Calculated properties

| formula | method | base-10 logarithm of the hole concentration per cm³ | log10 of the solid solubility limit in atoms/cm³ | supersaturation in energy terms [eV] |
|---|---|---|---|---|
| Si:Ga,P grown at 1200 °C with [Ga] = 10^19.7 cm⁻³ and [P] = 10^19.3 cm⁻³ | r²SCAN | 19.48 | 20.53 | -0.253 |
| GaP grown at 600 °C (anion share 0.7) with Be at a doping level of 10^18 cm⁻³ | r²SCAN | 17.91 | 18.87 | -0.307 |